V_O defect in amorphous In-Ga-Zn oxide, In/Ga/Zn = 2/1/3, electron chemical potential at the CBM, ½O2 as the reservoir | HISS (remark: a learned potential made the glass; not checked against measurements) | SD over samples of E_f,min + E_m,LR, q = +2 0.43 eV
oxygen vacancy in amorphous In–Ga–O (In:Ga = 1:5), electron chemical potential at the CBM, ½O2 as the reservoir | HSE06 (relaxed in HSE06) (remark: a learned potential made the glass; not checked against measurements) | SD over samples of E_f,min + E_m,LR, q = +2 0.19 eV
oxygen vacancy in amorphous Ga–Zn–O (Ga:Zn = 1:2), electron chemical potential at the CBM, ½O2 as the reservoir | DD-PBE0 (remark: a learned potential made the glass; not checked against measurements) | SD over samples of E_f,min + E_m,LR, q = +2 0.17 eV
an O vacancy in amorphous InGaZnO4 of low density (4.75 g/cm³), Fermi level at the conduction band minimum, against ½O2 | DFT-HSE06 (remark: a learned potential made the glass; not checked against measurements) | SD over samples of E_f,min + E_m,LR, q = +2 0.19 eV
H interstitial in amorphous In-Zn-O (In:Zn = 1:3), electron chemical potential at the CBM, ½H2 as the reservoir | DFT-r2SCAN (remark: a learned potential made the glass; the activation energy is too high, to judge by measurements) | SD over samples of E_f,min + E_m,LR, q = +1 0.10 eV
interstitial H in a non-crystalline In-Ga-Zn mixed oxide (In:Ga:Zn = 1:3:6 by moles of metal), electron chemical potential at the CBM, ½H2 as the reservoir | DD-PBE0 (remark: a learned potential made the glass; the activation energy is too high, to judge by measurements) | SD over samples of E_f,min + E_m,LR, q = +1 0.09 eV
V_O defect in amorphous In-Ga-Zn oxide, In/Ga/Zn = 2/1/2, electron chemical potential at the CBM, ½O2 as the reservoir | DD-PBE0 (remark: a learned potential made the glass; not checked against measurements) | SD over samples of E_f,min + E_m,LR, q = +2 0.13 eV
oxygen vacancy in amorphous In–Ga–O (In:Ga = 1:2), electron chemical potential at the CBM, ½O2 as the reservoir | DD-PBE0 (remark: a learned potential made the glass; not checked against measurements) | SD over samples of E_f,min + E_m,LR, q = +2 0.26 eV